[DFT (r2SCAN)] In₄MnSr (space group Cmcm, #63): volume = 25.6 Å³ per atom
[DFT (r2SCAN)] HfCrLiSe₄ (space group P2/m, #10): volume = 22.2 Å³ per atom
[DFT (r2SCAN)] In₁₄Mg₂₀K₃ (space group Pm3̄m, #221): field gradient Vzz (K) = 0.40 ×10²¹ V/m², field gradient's asymmetry (K) = 0.00, quadrupole coupling size (K) = 0.587 MHz, highest NQR line (K) = 0.293 MHz
[DFT (r2SCAN)] wurtzite-kesterite ZnCu₂SiS₄: gap slope with pressure = 63.9 meV/GPa, calculated gap slope with log volume = -5.49 eV, calculated least direct gap slope with log volume = -5.49 eV, hydrostatic bulk modulus = 85.9 GPa
[DFT (r2SCAN)] Mo₁₃ScP₉ (space group P6̄m2, #187): volume = 14.5 Å³ per atom
[DFT (r2SCAN)] Ir₄La₃Si₄ (space group Immm, #71): energy of formation = -1.08 eV per atom
[DFT (r2SCAN)] CuLiF₅ (space group C2/c, #15): mean electron mass = 1.60 electron masses
[DFT (r2SCAN)] Ir₂Rh₆Cr (space group C2/m, #12): mean Bader basin volume (Cr) = 9.2 Å³, mean Bader basin volume (Rh) = 13.8 Å³, mean Bader basin volume (Ir) = 15.8 Å³